Relaxed structures from a DFT study of the ligand transfer F* + Al(C2H5)3 → C2H5* + AlF(C2H5)2, which hands C2H5 to a top Al atom (originally bonded to 4 F and 2 O) on amorphous AlOF

They can include metastable forms and reference structures, such as a clean host or a free molecule. Learned potentials proposed many of the starting structures, and made any amorphous part.

A slab (Al37C6F36H15O36), relaxed in r2SCAN+rVV10 with the first 50 atoms held:
130
Lattice="11.8 0 0 0 11.8 0 0 0 27.5" pbc="T T F"
F 10.697 7.894 6
F 9.956 0.698 6.312
F 0.081 10.541 6.388
F 7.578 2.884 6.626
F 10.168 3.12 6.922
Al 11.182 9.065 7.038
F 0.736 4.896 7.112
F 4.406 11.67 7.09
F 0.494 1.266 7.216
F 5.581 4.692 7.21
Al 8.903 1.732 7.39
Al 10.992 11.716 7.613
F 3.149 5.864 7.743
O 7.801 0.434 7.751
O 10.007 10.14 7.834
Al 11.315 3.894 7.93
F 7.989 8.231 7.868
F 2.638 10.022 7.952
Al 6.657 3.512 8.078
O 0.449 8.503 8.326
O 5.63 2.116 8.474
Al 1.987 4.706 8.517
Al 3.735 11.307 8.586
O 10.121 1.186 8.706
Al 4.669 5.369 8.722
Al 6.506 0.613 8.793
F 8.25 3.054 8.789
O 0.904 3.211 8.783
F 10.396 4.955 8.819
Al 1.187 1.349 8.881
O 0.516 11.398 8.9
O 2.969 1.115 9.017
O 3.532 3.892 8.958
O 5.281 7.063 9.12
Al 8.951 9.459 9.069
Al 6.886 7.761 9.151
Al 1.305 9.852 9.228
F 1.041 6.029 9.378
O 5.343 11.234 9.398
Al 4.187 2.355 9.492
O 6.14 4.533 9.494
Al 11.675 7.544 9.806
O 9.956 8.141 9.762
O 7.263 9.385 9.835
O 7.86 6.577 10.014
F 2.766 10.49 10.148
Al 9.255 0.782 10.188
F 3.42 5.972 10.242
F 9.342 10.8 10.253
O 7.462 0.971 10.381
F 0.753 1.451 10.584
O 0.723 8.901 10.713
Al 5.922 10.287 10.811
Al 6.993 5.262 10.898
Al 4.433 7.228 10.884
O 4.877 8.912 10.987
O 4.982 2.056 11.056
Al 9.278 7.049 11.056
O 10.993 6.368 11.153
Al 6.718 2.139 11.516
F 2.426 3.481 11.479
O 10.014 1.178 11.674
O 7.487 3.705 11.729
O 5.574 6.073 11.679
F -0.001 3.474 11.753
F 2.726 1.14 11.992
O 4.711 11.151 11.997
Al 1.187 2.124 12.12
Al 11.622 5.155 12.24
O 3.21 7.782 12.206
O 8.239 5.961 12.297
Al 3.731 9.599 12.262
O 9.199 8.204 12.431
Al 0.602 9.382 12.394
F 6.916 9.889 12.395
Al 4.487 1.061 12.549
O 2.105 10.225 12.824
O 1.409 5.422 12.932
O 6.324 1.279 13.048
O 10.967 10.272 12.972
Al 10.584 0.329 13.061
O 0.546 0.788 13.136
Al 2.832 4.167 13.086
F 10.251 4.677 13.208
F 0.684 7.878 13.241
F 4.1 2.907 13.317
Al 8.305 4.441 13.283
Al 9.276 9.737 13.327
Al 5.423 6 13.421
Al 2.359 6.87 13.466
O 8.873 11.475 13.587
F 1.657 2.982 13.692
O 3.76 5.546 13.67
Al 8.176 7.264 13.655
F 6.512 4.74 13.932
O 6.351 7.426 13.878
F 4.662 9.343 13.851
Al 1.869 11.632 13.885
Al 6.425 9.224 14.027
F 3.511 0.487 14.098
F 8.478 2.96 14.073
Al 7.409 0.476 14.151
H 10.23 1.775 14.543
O 8.166 8.93 14.484
F 8.635 5.916 14.673
F 6.429 10.883 14.709
F 2.486 7.479 15.005
H 10.686 0.153 15.325
F 1.379 11.092 15.363
C 10.536 1.236 15.464
H 0.895 1.775 15.514
F 7.56 1.136 15.716
C 11.776 1.878 16.089
H 11.613 2.947 16.249
H 6.812 3.713 16.349
H 9.328 4.089 16.516
Al 9.058 1.565 16.805
H 8.56 10.288 16.761
H 0.173 1.426 17.064
C 8.794 3.465 17.243
H 10.248 10.446 17.225
C 7.323 3.904 17.297
H 7.21 4.971 17.515
C 9.222 10.534 17.598
H 6.769 3.361 18.067
C 8.946 0.138 18.154
H 9.268 3.687 18.208
H 9.088 9.742 18.341
H 7.948 0.162 18.612
H 9.634 0.343 18.983

A slab (Al37C6F36H15O36), relaxed in r2SCAN+rVV10 with the first 50 atoms held:
130
Lattice="11.8 0 0 0 11.8 0 0 0 27.5" pbc="T T F"
F 10.697 7.894 6
F 9.956 0.698 6.312
F 0.081 10.541 6.388
F 7.578 2.884 6.626
F 10.168 3.12 6.922
Al 11.182 9.065 7.038
F 0.736 4.896 7.112
F 4.406 11.67 7.09
F 0.494 1.266 7.216
F 5.581 4.692 7.21
Al 8.903 1.732 7.39
Al 10.992 11.716 7.613
F 3.149 5.864 7.743
O 7.801 0.434 7.751
O 10.007 10.14 7.834
Al 11.315 3.894 7.93
F 7.989 8.231 7.868
F 2.638 10.022 7.952
Al 6.657 3.512 8.078
O 0.449 8.503 8.326
O 5.63 2.116 8.474
Al 1.987 4.706 8.517
Al 3.735 11.307 8.586
O 10.121 1.186 8.706
Al 4.669 5.369 8.722
Al 6.506 0.613 8.793
F 8.25 3.054 8.789
O 0.904 3.211 8.783
F 10.396 4.955 8.819
Al 1.187 1.349 8.881
O 0.516 11.398 8.9
O 2.969 1.115 9.017
O 3.532 3.892 8.958
O 5.281 7.063 9.12
Al 8.951 9.459 9.069
Al 6.886 7.761 9.151
Al 1.305 9.852 9.228
F 1.041 6.029 9.378
O 5.343 11.234 9.398
Al 4.187 2.355 9.492
O 6.14 4.533 9.494
Al 11.675 7.544 9.806
O 9.956 8.141 9.762
O 7.263 9.385 9.835
O 7.86 6.577 10.014
F 2.766 10.49 10.148
Al 9.255 0.782 10.188
F 3.42 5.972 10.242
F 9.342 10.8 10.253
O 7.462 0.971 10.381
F 0.784 1.447 10.601
O 0.744 8.889 10.71
Al 5.928 10.29 10.816
Al 6.996 5.263 10.898
Al 4.437 7.227 10.892
O 4.889 8.91 11.007
O 4.973 2.044 11.066
Al 9.281 7.046 11.062
O 11.001 6.369 11.161
Al 6.715 2.138 11.517
F 2.44 3.459 11.509
O 10.034 1.206 11.637
O 7.489 3.702 11.711
O 5.579 6.073 11.685
F 0.013 3.479 11.762
O 4.721 11.152 12.004
F 2.706 1.113 12.069
Al 1.182 2.133 12.145
O 3.219 7.785 12.226
Al 11.631 5.16 12.257
O 8.251 5.95 12.298
Al 3.753 9.6 12.292
O 9.212 8.2 12.442
Al 0.643 9.359 12.392
F 6.953 9.908 12.393
Al 4.512 1.053 12.582
Al 10.608 0.269 12.936
O 2.118 10.235 12.851
O 10.989 10.25 12.913
O 1.423 5.409 12.952
O 6.36 1.275 13.053
Al 2.852 4.151 13.116
O 0.504 0.807 13.172
F 10.252 4.66 13.207
F 4.122 2.893 13.338
Al 8.317 4.41 13.27
F 0.699 7.866 13.252
Al 5.445 6.004 13.431
Al 9.306 9.729 13.354
Al 2.38 6.856 13.483
O 8.976 11.508 13.635
F 1.68 2.962 13.726
O 3.78 5.54 13.679
Al 8.189 7.255 13.663
F 6.537 4.734 13.919
O 6.369 7.44 13.875
F 4.697 9.367 13.873
Al 1.885 11.669 13.891
F 8.482 2.876 13.988
Al 6.462 9.251 14.035
F 3.551 0.47 14.129
Al 7.501 0.559 14.184
O 8.193 8.928 14.495
F 8.649 5.903 14.675
F 6.513 10.922 14.687
H 10.312 1.662 14.863
F 2.506 7.481 15.015
H 11.694 2.656 15.288
F 1.358 11.212 15.382
C 10.901 2.04 15.722
F 7.63 1.164 15.756
H 11.382 1.176 16.186
H 5.996 3.344 16.15
H 9.66 3.733 16.224
H 8.476 10.477 16.585
H 10.145 11.041 16.629
C 9.991 2.797 16.689
H 7.149 4.557 16.689
C 6.373 3.866 17.036
C 9.298 10.74 17.257
Al 8.439 1.795 17.416
H 5.548 4.476 17.422
H 10.603 3.109 17.547
H 9.597 9.813 17.757
C 6.926 2.879 18.075
C 8.886 0.05 18.236
H 6.117 2.222 18.419
H 8.051 11.488 18.848
H 9.705 0.211 18.95
H 7.234 3.434 18.97

A slab (Al37C6F36H15O36), relaxed in r2SCAN+rVV10 with the first 50 atoms held:
130
Lattice="11.8 0 0 0 11.8 0 0 0 27.5" pbc="T T F"
F 10.697 7.894 6
F 9.956 0.698 6.312
F 0.081 10.541 6.388
F 7.578 2.884 6.626
F 10.168 3.12 6.922
Al 11.182 9.065 7.038
F 0.736 4.896 7.112
F 4.406 11.67 7.09
F 0.494 1.266 7.216
F 5.581 4.692 7.21
Al 8.903 1.732 7.39
Al 10.992 11.716 7.613
F 3.149 5.864 7.743
O 7.801 0.434 7.751
O 10.007 10.14 7.834
Al 11.315 3.894 7.93
F 7.989 8.231 7.868
F 2.638 10.022 7.952
Al 6.657 3.512 8.078
O 0.449 8.503 8.326
O 5.63 2.116 8.474
Al 1.987 4.706 8.517
Al 3.735 11.307 8.586
O 10.121 1.186 8.706
Al 4.669 5.369 8.722
Al 6.506 0.613 8.793
F 8.25 3.054 8.789
O 0.904 3.211 8.783
F 10.396 4.955 8.819
Al 1.187 1.349 8.881
O 0.516 11.398 8.9
O 2.969 1.115 9.017
O 3.532 3.892 8.958
O 5.281 7.063 9.12
Al 8.951 9.459 9.069
Al 6.886 7.761 9.151
Al 1.305 9.852 9.228
F 1.041 6.029 9.378
O 5.343 11.234 9.398
Al 4.187 2.355 9.492
O 6.14 4.533 9.494
Al 11.675 7.544 9.806
O 9.956 8.141 9.762
O 7.263 9.385 9.835
O 7.86 6.577 10.014
F 2.766 10.49 10.148
Al 9.255 0.782 10.188
F 3.42 5.972 10.242
F 9.342 10.8 10.253
O 7.462 0.971 10.381
F 0.785 1.448 10.601
O 0.742 8.891 10.71
Al 5.922 10.283 10.811
Al 6.997 5.259 10.901
Al 4.436 7.224 10.893
O 4.874 8.909 10.99
O 4.968 2.047 11.064
Al 9.28 7.044 11.057
O 11 6.373 11.155
Al 6.712 2.139 11.512
F 2.421 3.451 11.512
O 10.045 1.201 11.64
O 7.483 3.7 11.725
O 5.576 6.065 11.686
F 11.795 3.487 11.758
O 4.719 11.15 11.994
F 2.691 1.108 12.091
Al 1.156 2.135 12.149
O 3.219 7.783 12.225
Al 11.633 5.17 12.25
O 8.245 5.945 12.296
Al 3.744 9.6 12.28
O 9.202 8.192 12.436
Al 0.635 9.373 12.39
F 6.915 9.872 12.391
Al 4.511 1.053 12.573
O 2.115 10.244 12.842
O 1.423 5.418 12.943
O 10.976 10.253 12.908
Al 10.585 0.273 12.97
O 6.342 1.283 13.048
Al 2.835 4.153 13.116
O 0.501 0.807 13.181
F 10.268 4.7 13.222
F 4.106 2.904 13.333
Al 8.328 4.418 13.283
F 0.699 7.879 13.251
Al 9.295 9.72 13.34
Al 5.44 5.985 13.43
Al 2.377 6.862 13.483
O 8.888 11.47 13.523
F 1.649 2.976 13.735
O 3.773 5.537 13.683
Al 8.179 7.254 13.656
F 6.535 4.722 13.945
O 6.357 7.423 13.879
F 4.679 9.355 13.865
Al 1.92 11.696 13.864
F 8.565 2.896 13.996
Al 6.441 9.23 14.033
F 3.602 0.48 14.115
Al 7.456 0.506 14.148
O 8.177 8.923 14.49
F 8.644 5.915 14.671
F 6.478 10.899 14.7
H 10.259 1.119 14.891
F 2.494 7.472 15.022
F 1.523 11.257 15.4
H 11.04 10.472 15.503
F 7.628 1.168 15.705
C 10.466 0.785 15.939
H 11.478 1.144 16.137
H 9.374 10.681 16.106
H 9.663 4.077 16.236
C 10.395 11.071 16.158
H 7.974 4.029 16.655
Al 9.01 1.714 16.968
C 8.964 3.682 16.983
H 10.744 10.85 17.169
H 6.209 0.827 18.119
H 9.254 5.395 18.34
C 9.286 4.301 18.352
H 8.443 11.498 18.486
C 8.35 0.787 18.574
H 10.284 4.017 18.698
C 6.894 1.148 18.909
H 6.76 2.229 19.018
H 8.584 3.966 19.119
H 8.99 1.054 19.425
H 6.545 0.689 19.838

A slab (Al36C2F35H5O36), relaxed in r2SCAN+rVV10 with the first 50 atoms held:
114
Lattice="11.8 0 0 0 11.8 0 0 0 27.5" pbc="T T F"
F 10.697 7.894 6
F 9.956 0.698 6.312
F 0.081 10.541 6.388
F 7.578 2.884 6.626
F 10.168 3.12 6.922
Al 11.182 9.065 7.038
F 0.736 4.896 7.112
F 4.406 11.67 7.09
F 0.494 1.266 7.216
F 5.581 4.692 7.21
Al 8.903 1.732 7.39
Al 10.992 11.716 7.613
F 3.149 5.864 7.743
O 7.801 0.434 7.751
O 10.007 10.14 7.834
Al 11.315 3.894 7.93
F 7.989 8.231 7.868
F 2.638 10.022 7.952
Al 6.657 3.512 8.078
O 0.449 8.503 8.326
O 5.63 2.116 8.474
Al 1.987 4.706 8.517
Al 3.735 11.307 8.586
O 10.121 1.186 8.706
Al 4.669 5.369 8.722
Al 6.506 0.613 8.793
F 8.25 3.054 8.789
O 0.904 3.211 8.783
F 10.396 4.955 8.819
Al 1.187 1.349 8.881
O 0.516 11.398 8.9
O 2.969 1.115 9.017
O 3.532 3.892 8.958
O 5.281 7.063 9.12
Al 8.951 9.459 9.069
Al 6.886 7.761 9.151
Al 1.305 9.852 9.228
F 1.041 6.029 9.378
O 5.343 11.234 9.398
Al 4.187 2.355 9.492
O 6.14 4.533 9.494
Al 11.675 7.544 9.806
O 9.956 8.141 9.762
O 7.263 9.385 9.835
O 7.86 6.577 10.014
F 2.766 10.49 10.148
Al 9.255 0.782 10.188
F 3.42 5.972 10.242
F 9.342 10.8 10.253
O 7.462 0.971 10.381
F 0.788 1.459 10.613
O 0.753 8.886 10.706
Al 5.928 10.288 10.812
Al 7.001 5.249 10.907
Al 4.44 7.228 10.883
O 4.882 8.912 10.989
O 4.962 2.027 11.082
O 11.014 6.389 11.13
Al 9.285 7.045 11.055
Al 6.711 2.123 11.541
F 2.415 3.417 11.518
O 10.032 1.201 11.636
O 5.578 6.068 11.678
F 11.763 3.51 11.805
O 7.464 3.696 11.759
O 4.717 11.148 11.998
F 2.653 1.082 12.174
Al 1.128 2.157 12.169
Al 11.679 5.227 12.246
O 3.219 7.785 12.211
O 8.259 5.954 12.303
Al 3.743 9.601 12.272
O 9.203 8.203 12.428
Al 0.653 9.347 12.388
F 6.947 9.897 12.373
Al 4.533 1.035 12.615
O 2.112 10.245 12.838
Al 10.598 0.22 12.902
O 1.484 5.423 12.899
O 10.987 10.225 12.886
O 6.377 1.255 13.086
Al 2.857 4.149 13.111
O 0.449 0.831 13.203
F 0.706 7.855 13.249
F 4.111 2.887 13.348
Al 8.336 4.477 13.339
F 10.398 4.954 13.325
Al 9.296 9.72 13.343
Al 5.443 6.007 13.421
H 8.793 2.124 13.517
Al 2.409 6.857 13.48
F 1.652 2.991 13.747
O 3.791 5.534 13.692
Al 8.183 7.28 13.654
O 8.987 11.481 13.651
F 4.662 9.33 13.845
Al 1.913 11.715 13.84
O 6.362 7.442 13.852
F 6.516 4.759 13.967
Al 6.434 9.236 14.008
F 3.609 0.446 14.153
Al 7.481 0.494 14.283
C 8.766 2.869 14.332
O 8.177 8.939 14.486
H 10.928 2.804 14.635
F 6.425 10.866 14.65
F 8.615 5.989 14.724
H 7.87 2.723 14.94
F 2.508 7.474 15.017
C 10.005 2.736 15.214
F 1.392 11.285 15.346
H 10.019 1.798 15.777
F 7.556 0.876 15.894
H 10.042 3.543 15.947

A slab (Al37C6F36H15O36), relaxed in r2SCAN+rVV10 with the first 50 atoms held:
130
Lattice="11.8 0 0 0 11.8 0 0 0 30" pbc="T T F"
F 10.697 7.894 6
F 9.956 0.698 6.312
F 0.081 10.541 6.388
F 7.578 2.884 6.626
F 10.168 3.12 6.922
Al 11.182 9.065 7.038
F 0.736 4.896 7.112
F 4.406 11.67 7.09
F 0.494 1.266 7.216
F 5.581 4.692 7.21
Al 8.903 1.732 7.39
Al 10.992 11.716 7.613
F 3.149 5.864 7.743
O 7.801 0.434 7.751
O 10.007 10.14 7.834
Al 11.315 3.894 7.93
F 7.989 8.231 7.868
F 2.638 10.022 7.952
Al 6.657 3.512 8.078
O 0.449 8.503 8.326
O 5.63 2.116 8.474
Al 1.987 4.706 8.517
Al 3.735 11.307 8.586
O 10.121 1.186 8.706
Al 4.669 5.369 8.722
Al 6.506 0.613 8.793
F 8.25 3.054 8.789
O 0.904 3.211 8.783
F 10.396 4.955 8.819
Al 1.187 1.349 8.881
O 0.516 11.398 8.9
O 2.969 1.115 9.017
O 3.532 3.892 8.958
O 5.281 7.063 9.12
Al 8.951 9.459 9.069
Al 6.886 7.761 9.151
Al 1.305 9.852 9.228
F 1.041 6.029 9.378
O 5.343 11.234 9.398
Al 4.187 2.355 9.492
O 6.14 4.533 9.494
Al 11.675 7.544 9.806
O 9.956 8.141 9.762
O 7.263 9.385 9.835
O 7.86 6.577 10.014
F 2.766 10.49 10.148
Al 9.255 0.782 10.188
F 3.42 5.972 10.242
F 9.342 10.8 10.253
O 7.462 0.971 10.381
F 0.753 1.451 10.584
O 0.723 8.901 10.713
Al 5.922 10.287 10.81
Al 6.993 5.262 10.898
Al 4.433 7.228 10.884
O 4.877 8.912 10.987
O 4.981 2.056 11.056
Al 9.278 7.049 11.056
O 10.992 6.368 11.153
Al 6.718 2.14 11.516
F 2.425 3.481 11.479
O 10.014 1.177 11.674
O 7.487 3.705 11.729
O 5.574 6.073 11.679
F -0.001 3.474 11.753
F 2.726 1.14 11.992
O 4.711 11.151 11.996
Al 1.187 2.124 12.12
Al 11.622 5.155 12.24
O 3.21 7.782 12.206
O 8.239 5.961 12.298
Al 3.731 9.599 12.261
O 9.199 8.204 12.431
Al 0.602 9.382 12.394
F 6.916 9.889 12.395
Al 4.487 1.061 12.549
O 2.105 10.226 12.824
O 1.409 5.422 12.932
O 6.324 1.279 13.048
O 10.967 10.272 12.971
Al 10.584 0.329 13.061
O 0.546 0.788 13.135
Al 2.832 4.167 13.086
F 10.25 4.677 13.208
F 0.684 7.878 13.242
F 4.099 2.907 13.317
Al 8.304 4.441 13.283
Al 9.276 9.737 13.327
Al 5.423 6 13.421
Al 2.359 6.87 13.466
O 8.873 11.475 13.587
F 1.657 2.982 13.692
O 3.759 5.546 13.669
Al 8.176 7.264 13.655
F 6.512 4.74 13.931
O 6.351 7.426 13.877
F 4.662 9.343 13.851
Al 1.869 11.632 13.885
Al 6.425 9.224 14.027
F 3.511 0.487 14.098
F 8.478 2.96 14.073
Al 7.409 0.476 14.151
H 10.23 1.774 14.543
O 8.166 8.93 14.484
F 8.635 5.916 14.673
F 6.429 10.883 14.709
F 2.486 7.479 15.005
H 10.687 0.153 15.325
F 1.379 11.093 15.363
C 10.537 1.236 15.464
H 0.895 1.775 15.514
F 7.559 1.135 15.716
C 11.776 1.878 16.088
H 11.612 2.947 16.248
H 6.815 3.714 16.346
H 9.33 4.088 16.519
Al 9.058 1.563 16.805
H 8.564 10.286 16.76
H 0.173 1.427 17.064
C 8.795 3.464 17.245
H 10.252 10.446 17.225
C 7.323 3.904 17.296
H 7.21 4.971 17.515
C 9.226 10.533 17.597
H 6.767 3.36 18.064
C 8.948 0.136 18.155
H 9.267 3.684 18.211
H 9.093 9.74 18.341
H 7.951 0.157 18.614
H 9.637 0.341 18.983

A slab (Al37C6F36H15O36), relaxed in r2SCAN+rVV10 with the first 50 atoms held:
130
Lattice="11.8 0 0 0 11.8 0 0 0 30" pbc="T T F"
F 10.697 7.894 6
F 9.956 0.698 6.312
F 0.081 10.541 6.388
F 7.578 2.884 6.626
F 10.168 3.12 6.922
Al 11.182 9.065 7.038
F 0.736 4.896 7.112
F 4.406 11.67 7.09
F 0.494 1.266 7.216
F 5.581 4.692 7.21
Al 8.903 1.732 7.39
Al 10.992 11.716 7.613
F 3.149 5.864 7.743
O 7.801 0.434 7.751
O 10.007 10.14 7.834
Al 11.315 3.894 7.93
F 7.989 8.231 7.868
F 2.638 10.022 7.952
Al 6.657 3.512 8.078
O 0.449 8.503 8.326
O 5.63 2.116 8.474
Al 1.987 4.706 8.517
Al 3.735 11.307 8.586
O 10.121 1.186 8.706
Al 4.669 5.369 8.722
Al 6.506 0.613 8.793
F 8.25 3.054 8.789
O 0.904 3.211 8.783
F 10.396 4.955 8.819
Al 1.187 1.349 8.881
O 0.516 11.398 8.9
O 2.969 1.115 9.017
O 3.532 3.892 8.958
O 5.281 7.063 9.12
Al 8.951 9.459 9.069
Al 6.886 7.761 9.151
Al 1.305 9.852 9.228
F 1.041 6.029 9.378
O 5.343 11.234 9.398
Al 4.187 2.355 9.492
O 6.14 4.533 9.494
Al 11.675 7.544 9.806
O 9.956 8.141 9.762
O 7.263 9.385 9.835
O 7.86 6.577 10.014
F 2.766 10.49 10.148
Al 9.255 0.782 10.188
F 3.42 5.972 10.242
F 9.342 10.8 10.253
O 7.462 0.971 10.381
F 0.783 1.447 10.601
O 0.744 8.89 10.71
Al 5.928 10.29 10.816
Al 6.996 5.262 10.898
Al 4.437 7.227 10.892
O 4.889 8.91 11.007
O 4.973 2.044 11.066
Al 9.28 7.047 11.062
O 11 6.369 11.161
Al 6.715 2.138 11.517
F 2.439 3.459 11.507
O 10.033 1.205 11.639
O 7.489 3.702 11.711
O 5.579 6.073 11.685
F 0.012 3.479 11.761
O 4.722 11.151 12.004
F 2.706 1.112 12.069
Al 1.182 2.133 12.145
O 3.22 7.784 12.226
Al 11.63 5.159 12.256
O 8.25 5.951 12.297
Al 3.753 9.6 12.291
O 9.211 8.2 12.441
Al 0.643 9.36 12.392
F 6.952 9.908 12.394
Al 4.512 1.053 12.582
O 2.118 10.235 12.85
Al 10.607 0.27 12.938
O 10.988 10.25 12.913
O 1.422 5.409 12.95
O 6.36 1.276 13.054
Al 2.851 4.152 13.115
O 0.505 0.805 13.171
F 10.252 4.661 13.207
F 4.121 2.894 13.337
Al 8.317 4.412 13.271
F 0.698 7.866 13.251
Al 5.444 6.004 13.43
Al 9.305 9.73 13.354
Al 2.379 6.856 13.483
O 8.975 11.508 13.636
F 1.679 2.962 13.725
O 3.779 5.54 13.678
Al 8.188 7.255 13.662
F 6.535 4.735 13.919
O 6.368 7.44 13.874
F 4.696 9.367 13.873
Al 1.887 11.669 13.89
F 8.481 2.88 13.991
Al 6.461 9.251 14.035
F 3.553 0.47 14.128
Al 7.499 0.558 14.185
O 8.192 8.928 14.495
F 8.649 5.903 14.674
F 6.511 10.921 14.687
H 10.31 1.688 14.833
F 2.505 7.481 15.015
H 11.725 2.61 15.309
F 1.361 11.211 15.381
C 10.903 2.011 15.711
F 7.627 1.163 15.756
H 11.343 1.116 16.155
H 6.006 3.376 16.179
H 9.686 3.716 16.232
H 8.462 10.467 16.581
H 10.142 10.993 16.649
C 10.006 2.771 16.688
H 7.196 4.557 16.705
C 6.408 3.885 17.062
C 9.279 10.712 17.265
Al 8.447 1.781 17.417
H 10.625 3.068 17.547
H 5.605 4.514 17.462
H 9.549 9.779 17.77
C 6.951 2.879 18.088
C 8.879 0.032 18.238
H 6.133 2.233 18.431
H 8.039 11.482 18.851
H 9.699 0.187 18.952
H 7.273 3.421 18.986

A slab (Al37C6F36H15O36), relaxed in r2SCAN+rVV10 with the first 50 atoms held:
130
Lattice="11.8 0 0 0 11.8 0 0 0 30" pbc="T T F"
F 10.697 7.894 6
F 9.956 0.698 6.312
F 0.081 10.541 6.388
F 7.578 2.884 6.626
F 10.168 3.12 6.922
Al 11.182 9.065 7.038
F 0.736 4.896 7.112
F 4.406 11.67 7.09
F 0.494 1.266 7.216
F 5.581 4.692 7.21
Al 8.903 1.732 7.39
Al 10.992 11.716 7.613
F 3.149 5.864 7.743
O 7.801 0.434 7.751
O 10.007 10.14 7.834
Al 11.315 3.894 7.93
F 7.989 8.231 7.868
F 2.638 10.022 7.952
Al 6.657 3.512 8.078
O 0.449 8.503 8.326
O 5.63 2.116 8.474
Al 1.987 4.706 8.517
Al 3.735 11.307 8.586
O 10.121 1.186 8.706
Al 4.669 5.369 8.722
Al 6.506 0.613 8.793
F 8.25 3.054 8.789
O 0.904 3.211 8.783
F 10.396 4.955 8.819
Al 1.187 1.349 8.881
O 0.516 11.398 8.9
O 2.969 1.115 9.017
O 3.532 3.892 8.958
O 5.281 7.063 9.12
Al 8.951 9.459 9.069
Al 6.886 7.761 9.151
Al 1.305 9.852 9.228
F 1.041 6.029 9.378
O 5.343 11.234 9.398
Al 4.187 2.355 9.492
O 6.14 4.533 9.494
Al 11.675 7.544 9.806
O 9.956 8.141 9.762
O 7.263 9.385 9.835
O 7.86 6.577 10.014
F 2.766 10.49 10.148
Al 9.255 0.782 10.188
F 3.42 5.972 10.242
F 9.342 10.8 10.253
O 7.462 0.971 10.381
F 0.786 1.448 10.601
O 0.743 8.89 10.71
Al 5.922 10.283 10.811
Al 6.998 5.259 10.9
Al 4.436 7.224 10.893
O 4.874 8.91 10.991
O 4.968 2.046 11.065
Al 9.28 7.044 11.057
O 11 6.373 11.155
Al 6.713 2.139 11.513
F 2.422 3.449 11.512
O 10.047 1.201 11.639
O 7.484 3.7 11.724
O 5.577 6.066 11.685
F 11.796 3.487 11.756
O 4.719 11.15 11.996
F 2.69 1.106 12.093
Al 1.155 2.135 12.15
Al 11.633 5.169 12.249
O 3.22 7.782 12.227
O 8.245 5.945 12.295
Al 3.746 9.599 12.282
O 9.204 8.191 12.438
Al 0.637 9.372 12.39
F 6.915 9.871 12.392
Al 4.511 1.054 12.575
O 2.116 10.243 12.842
O 1.423 5.416 12.942
O 10.979 10.252 12.91
Al 10.587 0.27 12.967
O 6.344 1.283 13.049
Al 2.835 4.152 13.116
O 0.5 0.808 13.182
F 10.269 4.698 13.22
F 4.105 2.9 13.334
Al 8.329 4.417 13.284
F 0.702 7.877 13.252
Al 9.297 9.719 13.344
Al 5.44 5.985 13.429
Al 2.377 6.86 13.484
O 8.892 11.47 13.527
F 1.649 2.975 13.734
O 3.774 5.534 13.683
Al 8.179 7.252 13.656
F 6.535 4.721 13.944
O 6.357 7.422 13.88
F 4.68 9.356 13.868
Al 1.919 11.696 13.864
F 8.566 2.892 13.991
Al 6.443 9.23 14.032
F 3.602 0.478 14.116
Al 7.46 0.508 14.149
O 8.177 8.921 14.492
F 8.642 5.909 14.669
F 6.483 10.9 14.7
H 10.293 1.081 14.922
F 2.494 7.466 15.024
F 1.519 11.256 15.399
H 11.035 10.433 15.522
F 7.636 1.168 15.706
C 10.473 0.744 15.973
H 9.363 10.648 16.107
H 11.486 1.091 16.189
H 9.684 4.042 16.216
C 10.386 11.028 16.177
H 8.006 4.02 16.684
Al 9.015 1.691 16.98
C 9 3.66 16.984
H 10.719 10.792 17.189
H 6.183 0.907 18.096
C 9.371 4.277 18.342
H 9.351 5.371 18.33
H 8.371 11.488 18.484
C 8.315 0.78 18.579
H 10.376 3.982 18.657
C 6.869 1.191 18.9
H 6.776 2.274 19.023
H 8.689 3.951 19.131
H 8.956 1.02 19.437
H 6.49 0.732 19.818
